Q: What does DFT-LDA give for SrPdGa3 in Cmcm, no. 63?
A: The theoretical band gap is 0.00 eV.

Task: estimate the DFT (PBEsol) result for BaTaO3 in Pm-3m (on the lattice of BaCeO3).
Answer: theoretical band gap 0.00 eV

Q: What does HSE06 hybrid DFT give for ordered Sn0.125Si0.875 in P-43m, no. 215 ((001) biaxial strain, ε = +1%)?
A: The theoretical band gap is 0.71 eV.

Q: What does HSE06 hybrid DFT give for half-Heusler HfNiSi?
A: The theoretical band gap is 0.85 eV.

Q: What does optB86b-vdW give for TaSi2CGe2 in Imm2, no. 44?
A: The theoretical band gap is 0.00 eV.

Task: estimate the r2SCAN+D3(BJ) result for CdSnO2 in P4mm, no. 99.
Answer: theoretical band gap 0.62 eV

Q: What does HSE06@PBE give for PbFCl-type SrFBr (strained +1.8% in shear between [001] and [110])?
A: The theoretical band gap is 6.39 eV.

Q: What does PBEsol+SOC give for breithauptite (nickel monoantimonide) ((0001) biaxial strain, ε = +1%)?
A: The theoretical band gap is 0.00 eV.

Task: estimate the HSE06@PBE result for Cs2CdSe2O6 in R-3m.
Answer: theoretical band gap 5.33 eV

Q: What does HSEsol give for Pb2ZrGeO6 in Pmm2?
A: The theoretical band gap is 3.33 eV.

Task: estimate the HSE06@PBE result for dialuminum trisulfide in R-3c, no. 167 ((0001) biaxial strain, ε = +3%) (remark: doubtful: the step to a band edge, which was taken from another method's bands, may not hold here).
Answer: theoretical band gap 3.39 eV
When unstrained Al2S3 (P61) is measured, the band gap is 4.1 eV.

Task: estimate the DFT (PBE) result for a free-standing 2D crystal of HfVSe2Te2 (constrained to the HfTaSe2Te2 lattice).
Answer: theoretical band gap 0.00 eV